Calculated properties

Calculations on the reaction Ti(NMe2)4 → Ti(NMe2)3* + NMe2* (dissociative adsorption) on bare AlN(10-10) (0.93 nm² cell) with transition-state theory on RPBE//r2SCAN+rVV10 (remark: r2SCAN+rVV10 missed its lab check on barriers; a lower path may exist; crowded by its periodic images) yield a common logarithm of the rate constant in s⁻¹ for the adsorbed reactant to cross the barrier at 100 °C of -2.8, a common logarithm of the rate constant in s⁻¹ for the adsorbed reactant to cross the barrier at 200 °C of 0.5, a common logarithm of the rate constant in s⁻¹ for the adsorbed reactant to cross the barrier at 300 °C of 2.6 and a common logarithm of the rate constant in s⁻¹ for the adsorbed reactant to cross the barrier at 400 °C of 4.1.